{"formula": "BAl3Sb4", "sg": "R3m", "xc": "r²SCAN+D4", "DOS near EF (about ±0.2 eV) [states/eV per atom]": 0.031}
{"formula": "TaW", "sg": "Fd-3m, no. 227", "xc": "DFT (PBEsol)", "DOS near EF (about ±0.2 eV) [states/eV per atom]": 0.700, "average Fermi velocity [10⁵ m/s]": 6.843, "Hill shear modulus [GPa]": 86.69, "Hill-averaged Young's modulus [GPa]": 234.5, "second-order elastic constant C11 [GPa]": 398.9, "second-order elastic constant C12 [GPa]": 198.8}
{"formula": "MgYScAu2", "sg": "I-4m2", "xc": "DFT (PBEsol)", "DOS near EF (about ±0.2 eV) [states/eV per atom]": 0.913}
{"formula": "Nb2Co", "sg": "I4/mcm", "xc": "HSE06 hybrid DFT", "DOS near EF (about ±0.2 eV) [states/eV per atom]": 0.629}
{"formula": "Si5C3Ge2", "sg": "I-4m2, no. 119", "case": "+1.6% biaxial strain in the (001) plane, other dimensions held", "xc": "r2SCAN meta-GGA", "DOS near EF (about ±0.2 eV) [states/eV per atom]": 0.139, "mean in-plane stress (negative in compression) [GPa]": 4.562}
{"formula": "Sc3Pt2Zn", "sg": "P4/mmm, no. 123", "xc": "optB88-vdW", "remark": "doubtful", "DOS near EF (about ±0.2 eV) [states/eV per atom]": 0.577}
{"formula": "Zr2GaC", "sg": "R3m", "xc": "N12", "DOS near EF (about ±0.2 eV) [states/eV per atom]": 0.359, "average Fermi velocity [10⁵ m/s]": 4.745, "unscreened plasma energy averaged over polarisation directions [eV]": 3.918, "basal-plane Drude plasma energy ħω_p [eV]": 4.609, "bare c-axis plasma frequency ωp,c [eV]": 1.889, "bulk resistivity × MFP, directional mean [10⁻¹⁶ Ω m²]": 18.31}
{"formula": "LaAgSb2", "sg": "P4/nmm, no. 129", "xc": "DFT-LDA", "DOS near EF (about ±0.2 eV) [states/eV per atom]": 0.232}